Calculated properties

| formula | system | method | zero-point correction to the activation barrier (from the adsorbed state) [eV] | zero-point correction to the transition-state energy (relative to the separated reactants) [eV] | zero-point correction to the adsorption energy before reaction [eV] | zero-point correction to the reaction energy (from the separated reactants to the separated products) [eV] |
|---|---|---|---|---|---|---|
| α-cristobalite SiO₂(101) with 4.9 single Si-OH groups per nm² | reaction O-MoCl4* + iPrOH → O-MoCl3(OiPr)* + HCl (co-reactant's ligand exchange; following O-H* + MoCl5 → O-MoCl4* + HCl; the grafted Mo is bonded to one O of the surface), surface cell area 1.63 nm² | r2SCAN+rVV10 | -0.15 | -0.12 | 0.03 | -0.14 |